First-principles data

MACE-MPA-0+D3(BJ) (machine-learned potential) gives Al2GaInO6 in R3 an elastic constant C44 of 97.16 GPa, a highest zone-centre vibration of the computed cell of 692.9 cm⁻¹, an energy of mixing from In3GaO6 and Al3GaO6 in the R3 structure of 33.81 meV/atom, a Poisson's ratio (Hill average) of 0.279, a longitudinal speed of sound in a polycrystal of 7.743 km/s and a transverse speed of sound in a polycrystal of 4.285 km/s.
PET-MAD-S 1.6 (machine-learned potential) gives Ba4CdHgSn2 in R-3m an elastic constant C44 of 15.72 GPa, a Poisson's ratio (Hill average) of 0.251, a longitudinal speed of sound in a polycrystal of 2.920 km/s, a transverse speed of sound in a polycrystal of 1.685 km/s and an elastic Debye temperature of 166.1 K.
PET-OMat-S (machine-learned potential) gives Cd2SeTe in P3m1 an elastic constant C44 of 11.86 GPa, a Poisson's ratio (Hill average) of 0.341, a longitudinal speed of sound in a polycrystal of 3.242 km/s, a transverse speed of sound in a polycrystal of 1.591 km/s and an elastic Debye temperature of 165.8 K.
PET-OMat-S (machine-learned potential) gives Al2CHf4N in P-3m1 an elastic constant C44 of 99.63 GPa, a Poisson's ratio (Hill average) of 0.227, a longitudinal speed of sound in a polycrystal of 5.139 km/s, a transverse speed of sound in a polycrystal of 3.053 km/s and an elastic Debye temperature of 397.1 K.